Computed values

compound & symmetry & theory & remark & energy of mixing from RbF2 and KF2 in the I4/mmm structure [meV/atom] \\
\hline
ordered K0.5Rb0.5F2 & Cmmm, No. 65 & vdW-DF3-opt2 & doubtful: the cell and its end members may not have kept one structure & 8.047 \\